[r2SCAN+D3(BJ)] Mo3NbC2N2 (P-6m2, #187): N(E) within ~0.4 eV of E_F = 0.248 states/eV per atom
[HSE06 hybrid DFT] AlPtCaBa (R3m, #160): N(E) within ~0.4 eV of E_F = 0.753 states/eV per atom
[optB88-vdW] RhV15 (Pm-3m, #221), neutral vanadium vacancy (Vac_V) (site 1 of 4), 32-atom cell: N(E) within ~0.4 eV of E_F = 1.337 states/eV per atom
[r2SCAN meta-GGA] Cr2La2C3 (C2/m, #12), neutral interstitial nitrogen atom (N_i), 28-atom cell: N(E) within ~0.4 eV of E_F = 0.626 states/eV per atom
[DFT-LDA] Sc3GeN2 (P6_3/mmc, #194), neutral scandium vacancy (V_Sc) (3-fold site), 36-atom cell: N(E) within ~0.4 eV of E_F = 0.216 states/eV per atom
[AM05] Al8YCa3 (P3m1, #156), neutral interstitial boron atom (B_i), 36-atom cell: N(E) within ~0.4 eV of E_F = 0.479 states/eV per atom
[HSE06 hybrid DFT] BaLa5S8 (I-4), neutral La vacancy (site 1 of 2), 28-atom cell (remark: doubtful: the cell, or its vacuum, may be too small for this result): N(E) within ~0.4 eV of E_F = 0.437 states/eV per atom
[HSE06+D3(BJ)] HfTi4S4Se6 (P3m1), Sb substituting for Ti (site 2 of 4), 25% Sb: N(E) within ~0.4 eV of E_F = 0.194 states/eV per atom
[HISS] Y3Zn9Al2 (C2/m), neutral Y-on-Al antisite, 28-atom cell: N(E) within ~0.4 eV of E_F = 0.343 states/eV per atom
[HSE06 hybrid DFT] GaPtSc (P-6m2, #187): N(E) within ~0.4 eV of E_F = 0.434 states/eV per atom
[mBEEF] VCaB4 (P6/mmm, #191), titanium-on-vanadium substitution (Ti_V), 1 in 4: N(E) within ~0.4 eV of E_F = 0.319 states/eV per atom
[rev-vdW-DF2] pentatantalum trisilicide (Fmmm, #69): N(E) within ~0.4 eV of E_F = 0.371 states/eV per atom
[r2SCAN meta-GGA] Sc8C4N (R-3m), P substituting for N, 1 in 4 (remark: doubtful: the average over energy may be far from the value at the Fermi level itself, and can even change the other way): N(E) within ~0.4 eV of E_F = 0.486 states/eV per atom
[HSE06 hybrid DFT] PtTiSi (P6_3mc, #186), neutral titanium-on-silicon antisite (Ti_Si), 36-atom cell: N(E) within ~0.4 eV of E_F = 0.303 states/eV per atom
[OFR2] GaBa4Ge7 (P-6m2, #187): N(E) within ~0.4 eV of E_F = 0.543 states/eV per atom
[LDA (VWN)] Mo6VTi (P4/mmm, #123), tin-on-vanadium substitution (Sn_V), 1 in 4: N(E) within ~0.4 eV of E_F = 0.739 states/eV per atom